* gas-phase reaction Mg(thd)2 + HF → MgF(thd) + Hthd, thd: 2,2,6,6-tetramethyl-3,5-heptanedionato: PBE0-D3(BJ) (remark: not checked against measurements) reaction enthalpy at 298 K 70.4 kJ/mol, reaction entropy at 298 K and 1 bar 62 J/(mol K)
* BaIrIn2 (space group Cmcm, orthorhombic), relaxed using the r2SCAN functional, a the shortest axis and b the longest: r²SCAN ballistic conductance per area (across the (111) plane) 0.392 ×10¹⁵ S/m²
* amorphous Si3N4 film surface with NH2 and NH site densities of 4.3 and 4.3 nm⁻², respectively, thiophene adsorbed, 1.16 nm² of surface per supercell: transition-state theory on optB88-vdW//r2SCAN+rVV10 (remark: not checked against measurements; one patch of a glass that a learned potential made; the slab has a lower form) Arrhenius activation energy of molecular desorption (250 °C) 0.51 eV, log10 of the rate constant of molecular desorption in s⁻¹ (150 °C) 9.6, log10 of the rate constant of molecular desorption in s⁻¹ (250 °C) 10.8, log10 of the rate constant of molecular desorption in s⁻¹ (350 °C) 11.5, log10 of the rate constant of molecular desorption in s⁻¹ (450 °C) 12.1
* SiO2 on Si(001) under 1.5% biaxial tension, O atom (bonded to 2 Si at 1.63 to 1.65 Å with an angle of 132°; 3.1 Å from the defect's centre; 1.4 Å into the amorphous SiO2 from the interface) at a Si dangling bond (backed by three Si, a centre of the Pb family) (charge 0; spin moment 1 μB; 0.9 Å into the Si from the interface) in a stack: HSE06 ΔSCF (remark: atoms' shifts narrowly missed their lab check; one small model of the interface; the mean of any spin-split line) core-level O 1s binding-energy shift (relative to the same atom without the defect) -0.01 eV